DFT-PBE gives CuHf [Pm-3m] a V/N of 17.0 Å³ per atom.

DFT-PBEsol gives HfSeN2S [I-4m2] (remark: doubtful) a V/N of 15.5 Å³ per atom.